Simulation summary

According to HSE06-D3//r2SCAN+rVV10, F2-adsorbed hydroxylated α-Al2O3 (0001) surface, 15.3 bridging OH groups/nm² (coverage 0.73 per nm², reacted: split into F (on O) and HF (with H from the surface, unbound), 1 F-F bond opened) (remark: not checked against measurements) has a reactive adsorption energy from the gas (negative if exothermic) of -2.21 eV.
At the RPBE-D3//r2SCAN+rVV10 level, atomic O adsorbed on 4H-SiC(0001), with one OH on each top Si atom (coverage 1.02 per nm², reacted: O2H (with OH from the surface, on Si)) (remark: not checked against measurements; an idealized termination; other products may be lower) shows a reactive adsorption energy from the gas (negative if exothermic) of -1.51 eV.
At the HSE06-D3//r2SCAN+rVV10 level, WF6 adsorbed on the clean β-Ga2O3(010) surface (coverage 0.73 per nm², reacted: split into WF5 (on Ga and O) and F (on Ga), 1 W-F bond opened) (remark: not checked against measurements; the surface is metastable, as it has a lower form; other products may be lower) shows a reactive adsorption energy from the gas (negative if exothermic) of -3.52 eV.
According to RPBE-D3//r2SCAN+rVV10, HCl on Si(100)-(2×1) bearing a NH2–H pair on every dimer in the same-side (non-alternating) arrangement along the row (coverage 0.85 per nm², reacted: split into Cl (unbound) and H (on N), 1 Cl-H bond opened) (remark: not checked against measurements; other products may be lower) has a reactive adsorption energy from the gas (negative if exothermic) of -0.79 eV.
According to HSE06-D3//r2SCAN+rVV10, HBr adsorbed on the hydroxylated anatase TiO2 (001) surface (4.7 terminal OH nm⁻²) (coverage 0.78 per nm², reacted: split into Br (unbound) and H (on O), 1 Br-H bond opened) (remark: not checked against measurements; the real surface's reconstruction is left out; other products may be lower) has a reactive adsorption energy from the gas (negative if exothermic) of -0.65 eV.
At the r2SCAN+rVV10 level, HCl adsorbed at the bare (110) facet of In0.5Ga0.5As (coverage 0.69 per nm², reacted: split into Cl (on In) and H (on As), 1 Cl-H bond opened) (remark: this method missed its lab check; the alloy is an ordered stand-in; other products may be lower) shows a reactive adsorption energy from the gas (negative if exothermic) of -1.16 eV.
At the ωB97M-V//r2SCAN+rVV10 level, Hf(OiPr)4 adsorbed on α-cristobalite SiO2(101) with 4.9 single silanols per nm² (coverage 0.61 per nm², reacted: HfC12H29O4 (with H from the surface, on O)) (remark: the same calculation in r2SCAN+rVV10 missed its lab check; counts from the monomer, though the vapour can be largely dimers; other products may be lower) shows a reactive adsorption energy from the gas (negative if exothermic) of -2.43 eV.
According to rev-vdW-DF2, F2 adsorbed at the bare (100) facet of TiN (coverage 0.86 per nm², reacted: split into 2 × F (on Ti), 1 F-F bond opened) (remark: the same calculation in r2SCAN+rVV10 missed its lab check) has a reactive adsorption energy from the gas (negative if exothermic) of -8.55 eV.
According to rev-vdW-DF2, HexSH adsorbed on bare Ru(0001) (coverage 0.99 per nm², reacted: split into C6H13S (on Ru) and H (on Ru), 1 S-H bond opened) (remark: the same calculation in r2SCAN+rVV10 missed its lab check; other products may be lower) has a reactive adsorption energy from the gas (negative if exothermic) of -3.41 eV.
At the HSE06-D3//r2SCAN+rVV10 level, Sn(NMe2)4 adsorbed on bare InP(110) (coverage 0.68 per nm², reacted: split into SnC6H18N3 (on In) and C2H6N (on P), 1 Sn-N bond opened) (remark: the same calculation in r2SCAN+rVV10 missed its lab check; other products may be lower) shows a reactive adsorption energy from the gas (negative if exothermic) of -2.70 eV.
At the rev-vdW-DF2//r2SCAN+rVV10 level, atomic H adsorbed on Ge(100)-(2×1), with one OH and one H on each dimer, and every OH on the same side of the row (coverage 0.78 per nm², reacted: OH2 (with OH from the surface, unbound)) (remark: not checked against measurements; other products may be lower) shows a reactive adsorption energy from the gas (negative if exothermic) of -2.02 eV.
According to RPBE-D3//r2SCAN+rVV10, AlCl3 adsorbed on bare AlN(10-10) (coverage 1.08 per nm², reacted: split into AlCl2 (on Al and N) and Cl (on Al), 1 Al-Cl bond opened) (remark: not checked against measurements; counts from the monomer, though the vapour can be largely dimers; other products may be lower) has a reactive adsorption energy from the gas (negative if exothermic) of -4.03 eV.